formula  case  functional  remark  distance from the attacked Si to the molecule's F [Å]
porous organosilica glass (SiCOH) with Me/Si = 2/3 (simulation cell: Si₂₇C₁₈O₄₅H₅₄)  reaction Si-CH3 + HF → Si-F + CH4 of one molecule with one Si-CH3 bond, at one 1.84 Å bond picked for a low transition state, with the attacked Si bonded to O at 1.62, O at 1.62, O at 1.63 and C at 1.84 Å, and the leaving C to H at 1.09, H at 1.10, H at 1.10 and Si at 1.84 Å at angles of 110°, 111° and 111° to the bond, in the product  r2SCAN+rVV10  the glass is a bond-switching model  1.59